Computed values

formula, symmetry, method, remark, result
CsNdP4O12, P21, r²SCAN, signs depend on the cell's orientation, r61 -0.01 pm/V; r52 0.00 pm/V
Sr2P6O17, P21, r²SCAN, signs depend on the cell's orientation, r43 -0.08 pm/V; r52 0.00 pm/V
ordered In0.2Al0.8Sb, Imm2, r²SCAN and r²SCAN+rVV10, signs depend on the cell's orientation, r42 -2.47 pm/V; r23 -2.43 pm/V; r51 2.37 pm/V; r13 2.23 pm/V; r33 -0.09 pm/V
ZnGa2Se2S2, P1, r²SCAN, signs depend on the cell's orientation, r52 2.94 pm/V; r41 2.93 pm/V; r63 2.87 pm/V; r43 0.53 pm/V; r32 0.44 pm/V; r22 0.36 pm/V